DFT results

formula, space group, case, method, remark, result
niobium carbide (100)/1L germanium selenide junction, -, -, r²SCAN+rVV10, -, work of separation without relaxation 0.801 J/m^2; vertical distance between the monolayer and the surface 2.97 angstrom; contact work function 3.70 eV; vacuum level shift on adding the 2D layer 0.220 eV
silicon(111) with an actinium(111) overlayer, -, -, r²SCAN+rVV10, -, shortest nearest-neighbour distance across the interface 3.25 angstrom; interface dipole potential step ΔV -1.47 eV
delafossite CuAlO2, R-3m, face: (0 0 1), r2SCAN meta-GGA, -, minimum surface energy among terminations of the (001) plane 2.25 J/m^2; work function of the most stable (001) termination 6.82 eV
sodium bromide (100) with an iron rhodium (100) overlayer, -, -, r²SCAN+rVV10, this method failed a lab check: work of separation, ideal work of separation 0.725 J/m^2
LaYScAlO₆, P4₂, -, r2SCAN meta-GGA, -, net magnetic moment μ 0.00 μ_B/atom
"cubic zinc sulfide (100) with a La₂BiO₂(101) overlayer, fit 2", -, -, r²SCAN+rVV10, this method failed a lab check: work of separation, ideal work of separation 1.68 J/m^2
P63/mmc WSe2(0001) on I41/a BaWO4(001), -, -, r²SCAN+rVV10, -, ideal work of separation 0.301 J/m^2; shortest nearest-neighbour distance across the interface 3.10 angstrom; interface dipole potential step ΔV 0.0163 eV
indium(101)/lanthanum oxyfluoride (001) interface, -, -, r²SCAN+rVV10 with HSE06 band edges, this method failed a lab check: a barrier's change between two metals on one substrate, electron barrier height 2.76 eV; hole barrier height 3.63 eV
CaZrO3/SrTiO3 on SrTiO3(001), -, -, a dielectric-dependent hybrid+SOC, -, VBO (CaZrO₃ − SrTiO₃) -0.719 eV; calculated band gap E_g of CaZrO₃ 6.23 eV; calculated band gap E_g of SrTiO₃ 3.45 eV
rhombohedral alumina(0001)/CaZn₂P₂(0001) heterojunction, -, -, r²SCAN+rVV10 with HSE06 band edges, -, VBO (Al₂O₃ − CaZn₂P₂) -2.89 eV; CBO (Al₂O₃ − CaZn₂P₂) 3.81 eV
strontium chloride (111)/cubic zirconia(111) heterojunction, -, -, r²SCAN+rVV10 with HSE06 band edges, -, VBO (SrCl₂ − ZrO₂) -0.121 eV; CBO (SrCl₂ − ZrO₂) 1.53 eV
Pnna BiTaO4(010) on Pbam Ca2SnO4(010), -, -, r²SCAN+rVV10 with HSE06 band edges, -, VBO (BiTaO₄ − Ca₂SnO₄) 0.254 eV; CBO (BiTaO₄ − Ca₂SnO₄) -0.00712 eV
strontium orthotitanate (001) with an aluminum(100) overlayer, -, -, r²SCAN+rVV10, this method failed a lab check: work of separation, ideal work of separation 1.35 J/m^2
WTeO₆, R-3, -, r²SCAN+rVV10, -, calculated density 7.13 g/cm^3; decomposition energy ΔE_d (compound minus competing phases) 20 meV per atom; cohesive energy 5.15 eV atom⁻¹
cadmium chloride (0001) with a thallium(10-11) overlayer, -, -, r²SCAN+rVV10, -, shortest nearest-neighbour distance across the interface 3.46 angstrom; interface dipole potential step ΔV -0.505 eV
monoclinic alumina(100) with a copper cadmium germanium selenide (001) overlayer, -, -, r²SCAN+rVV10, -, ideal work of separation 0.391 J/m^2; shortest nearest-neighbour distance across the interface 2.33 angstrom; interface dipole potential step ΔV 0.316 eV